{"compound": "SrZrO3", "space_group": "P2_1/m", "method": "HSE06+BSE", "BSE refractive index at 589 nm": 1.901}
{"compound": "La3Fe6Si2Ge", "space_group": "C2/m", "method": "DFT-LDA", "calculated band gap [eV]": 0.0}